Mg2SeTe [P4/mmm], 1 + 1 superlattice by SevenNet-l3i5 (machine-learned potential) -> heat of formation -0.96 eV per atom
α-manganese sulfate by PBE -> largest atomic spin magnetic moment 4.140 μ_B; vs lab value: ordered moment 4.8 μB (orthorhombic, for Mn, 4.2 K)
Cd2MgO4Zn [P-4m2], 2 + 2 superlattice by PBEsol -> heat of formation -1.53 eV per atom
Eu4SSeTe2 [P4/mmm], 1 + 1 superlattice by PBE -> density of electronic states g(E) within roughly 0.4 eV on either side of the Fermi level 0.186 states/eV per atom, spin polarization near the Fermi level 83.63 %, largest atomic spin magnetic moment 7.059 μ_B
Pb2SSe2Sn2Te [P4/mmm], 1 + 1 superlattice by PET-OMat-S (machine-learned potential) -> heat of formation -0.43 eV per atom
BiLi2NbO6 [R-3], 1 + 1 superlattice by SevenNet-0 (machine-learned potential) -> heat of formation -1.83 eV per atom
InGaSTe, sheet, two layers, parallel, S over Ga by PBE+D3(BJ) -> lattice parameter a 3.988 Å, average nearest-neighbor distance 2.600 Å, height difference Δz between the highest and lowest atoms 13.21 Å, interlayer separation d (center to center) 8.136 Å
CGe3Si2Sn2 [Pmm2] by PBE -> heat of formation 0.31 eV per atom
InGaAl4P2As4 [Pmm2], 1 + 1 superlattice by GFN1-xTB (tight binding) -> atomic volume 22.4 A^3/atom
cubic barium stannate by LDA (remark: doubtful: it includes the strain energy of another functional's geometry) -> heat of formation -2.63 eV per atom
InGaSSe, sheet by r2SCAN+D3(BJ) (remark: doubtful: it includes the strain energy of another functional's geometry) -> heat of formation -0.67 eV per atom
Ge3Ni2Pd2Si [Pm], 1 + 1 superlattice by r2SCAN -> mean separation ⟨d⟩ between nickel and its 10 closest neighbors 2.588 Å, mean separation ⟨d⟩ between palladium and its 10 closest neighbors 2.687 Å
CoPt [P4/mmm], 3 + 3 superlattice by PBE -> density 15.68 g cm⁻³, average nearest-neighbor distance 2.568 Å, lattice parameter a 2.710 Å, lattice constant c 10.99 Å, mean separation ⟨d⟩ between cobalt and its 12 closest neighbors 2.589 Å, mean separation ⟨d⟩ between platinum and its 12 closest neighbors 2.759 Å; vs lab value: CoPt (phase not stated): density 15.7 g/cm³ (X-ray density)
MnSSe [P2/m] by LDA (VWN) -> magnetization M 0.88 μB/atom
PdPtSi2 [Pmc21] by optB88-vdW -> density of electronic states g(E) within roughly 0.4 eV on either side of the Fermi level 0.261 states/eV per atom
O6TeW [R32], 2 + 2 superlattice by SevenNet-0 (machine-learned potential) -> Hill-averaged shear modulus GH 80.32 GPa, E_Hill 174.3 GPa, Voigt-Reuss-Hill Poisson ratio ν_VRH 0.085, longitudinal wave speed cL in a polycrystal 5.180 km s⁻¹, S-wave velocity of the polycrystalline material 3.489 km s⁻¹, elastic Debye temperature θD 484.6 K